DFT results

Formula  Symmetry  Case  Functional  Remark  E_form [eV]
Ti5MoCu2  I4/mmm  neutral Ti-on-Mo antisite, 32-atom cell, μi = μi(pure element)  PBEsol  -  0.59
Mn3FeSi4  R3  neutral Fe-on-Si antisite (next to 1 Fe, 6 Mn and 6 Si), 32-atom cell, μi = μi(pure element)  r2SCAN  -  1.37
V7Rh  Im-3m  neutral vanadium-on-Rh antisite, supercell of 32 atoms, under rhodium-rich conditions  PBEsol  -  1.40
Sc2Bi3SbTe9  P1  neutral Bi vacancy (site 1 of 3), 30-atom cell, from the pure elements  HSE06+D3(BJ)  doubtful: it includes the strain energy of another functional's geometry  2.58
Pd3In  P63/mmc  neutral In-on-Pd antisite, supercell of 24 atoms, under palladium-rich conditions  rVV10  doubtful: it includes the strain energy of another functional's geometry  1.09
Zr2Zn3Ga3  Pmmm  neutral Ga vacancy (next to 2 Ga, 6 Zn and 4 Zr), 32-atom cell, μi = μi(pure element)  r2SCAN+SOC  doubtful: it includes the strain energy of another functional's geometry  2.06
Hf2MoFe3  R-3m  neutral Mo vacancy, 24-atom cell, μi = μi(pure element)  PET-OMat-S (machine-learned potential)  not the ground state  2.15
Sn2GeSi  Cm  neutral Ge-on-Si antisite (site 1 of 3), 24-atom cell, μi = μi(pure element)  LDA  doubtful: it includes the strain energy of another functional's geometry  -0.18
Ca2ScRh7P3  I-4m2  neutral P vacancy (5-fold site), 26-atom cell, μi = μi(pure element)  HSE06  doubtful: it includes the strain energy of another functional's geometry  4.35
Ga8Te3Se5  Cm  neutral Se vacancy (site 3 of 5), 32-atom cell, μi = μi(pure element)  r2SCAN+D3(BJ)  -  3.41
ScInGaN3  C2/m  neutral H interstitial, 24-atom cell, from the pure elements  MACE-MPA-0 (machine-learned potential)  -  0.85
Ca4RhPd3  P4/mmm  neutral Rh vacancy, 32-atom cell, from the pure elements  PET-OMat-S (machine-learned potential)  -  0.13